Q: What does r2SCAN+rVV10 give for Sn$_{5}$Se$_{3}$Te$_{2}$ (Immm, no. 71) (remark: doubtful: it includes the strain energy of another functional's geometry)?
A: The formation energy is -0.36 eV per atom.

Q: What does MACE-MPA-0+D3(BJ) (machine-learned potential) give for NaAgIn2S4 (I-4)?
A: The shear modulus (Hill average) is 10.92 GPa, the Young's modulus (Hill average) is 30.30 GPa, the elastic constant C11 is 62.86 GPa, the elastic constant C12 is 44.11 GPa, the elastic constant C13 is 41.91 GPa and the elastic constant C33 is 41.98 GPa.

Q: What does HSE give for Ca2Mn3As2O2 (I-4m2)?
A: The volume is 16.9 Å³ per atom.

Q: What does GGA-PBEsol give for AgLiAsCl$_{6}$ (C2, no. 5)?
A: The shear modulus (Hill average) is 6.80 GPa, the Young's modulus (Hill average) is 17.01 GPa, the Poisson's ratio (Hill average) is 0.251, the longitudinal speed of sound in a polycrystal is 2.619 km/s, the transverse speed of sound in a polycrystal is 1.510 km/s and the elastic Debye temperature is 170.9 K.

Q: What does WC give for MgCd3S3Se (P3m1) (+1.2% biaxial strain in the (0001) plane)?
A: The calculated smallest direct gap is 1.145 eV.

Task: estimate the r2SCAN+rVV10 result for orthorhombic silicon(IV) sulfide (under +5.4% shear between [100] and [010]).
Answer: calculated smallest direct gap 3.481 eV

Task: estimate the GGA-PBEsol result for Al$_{3}$Fe$_{2}$Mn (Cmmm, no. 65).
Answer: net magnetic moment 0.00 μB per atom

Task: estimate the PET-OMAD-S (machine-learned potential) result for GaB3N3As (P3m1).
Answer: volume 9.1 Å³ per atom

Q: What does r²SCAN give for PbCs$_{2}$Cl$_{2}$At$_{2}$ (I4/mmm, no. 139) (ε_[110] = +1%, uniaxial)?
A: The lowest optical phonon at the zone centre (negative if imaginary) is 21.31 cm⁻¹, the mean electronic relative permittivity is 3.656 and the long-wavelength refractive index (mean over directions) is 1.912.

Q: What does GGA-PBEsol give for HgCd$_{5}$STe$_{5}$ (P3m1, no. 156) (remark: without LO-TO splitting)?
A: The highest zone-center phonon frequency is 265 cm⁻¹.

Task: estimate the GW (G0W0@PBE) result for Li7TaO6 (R3) (+2.4% uniaxial strain along [0001], other dimensions held).
Answer: calculated smallest direct gap 6.896 eV

Task: estimate the GGA-PBEsol result for Zn$_{2}$Sr$_{3}$Ba (P4mm, no. 99).
Answer: formation energy -0.12 eV per atom

Task: estimate the PET-MAD-S 1.6 (machine-learned potential) result for Ca$_{2}$CuO$_{3}$ (dicalcium cuprate) (Immm, no. 71) (uniaxial strain ∥ [001]: +1.5%, transverse dimensions constant).
Answer: energy relative to the unstrained cell 2.191 meV/atom and uniaxial stress, positive in tension 3.671 GPa

Task: estimate the r²SCAN result for NaHS (sodium sulfhydrate) (P2$_{1}$/m, no. 11).
Answer: lowest optical phonon at the zone centre (negative if imaginary) 83.92 cm⁻¹, mean electronic relative permittivity 3.115 and long-wavelength refractive index (mean over directions) 1.765

Task: estimate the r²SCAN result for GeTe$_{2}$ (germanium ditelluride) (Pbcn, no. 60) (under +6.75% shear between [100] and [001]).
Answer: energy relative to the unstrained cell 10.80 meV/atom and shear stress 1.662 GPa

Q: What does MACE-MPA-0 (machine-learned potential) give for TiAs (titanium monoarsenide) (P$\bar{6}$m2, no. 187) (-2% (0001) biaxial strain) (remark: without LO-TO splitting)?
A: The highest zone-center phonon frequency is 228 cm⁻¹.

Task: estimate the HSE06+BSE result for AlKCs$_{2}$H$_{6}$ (Fm$\bar{3}$m, no. 225).
Answer: refractive index at 589 nm with excitons 2.091

Q: What does LDA give for HfAgKF$_{6}$ (P312, no. 149)?
A: The calculated smallest direct gap is 3.094 eV.

Task: estimate the r²SCAN result for TiSi$_{4}$C$_{5}$ (Imm2, no. 44).
Answer: lowest optical phonon at the zone centre (negative if imaginary) 184.5 cm⁻¹, mean lattice thermal conductivity at 300 K 128.5 W/(m K) and mean lattice thermal conductivity at 300 K with a single isotope of each element 142.4 W/(m K)

Task: estimate the r²SCAN result for Sc$_{2}$O$_{2}$ClI (P4mm, no. 99).
Answer: mean electron effective mass 3.76 electron masses

Task: estimate the GGA-PBEsol result for TiW$_{3}$N$_{4}$ (P3m1, no. 156).
Answer: density 11.72 g/cm³, mean distance to the nearest neighbour 1.950 Å, lattice constant a 2.967 Å, lattice constant c 12.18 Å and mean distance from the Ti site to its 4 nearest neighbours 1.913 Å

Q: What does PET-OMAD-S (machine-learned potential) give for Al$_{2}$In$_{5}$Sb$_{3}$As$_{4}$ (R3m, no. 160)?
A: The lowest optical phonon at the zone centre (negative if imaginary) is 22.55 cm⁻¹.

Task: estimate the r²SCAN result for GaSc$_{3}$LuN$_{5}$ (R3m, no. 160).
Answer: formation energy -1.73 eV per atom

Q: What does rev-vdW-DF2 give for Mg2RhIn3 (R-3m)?
A: The formation energy is -0.10 eV per atom.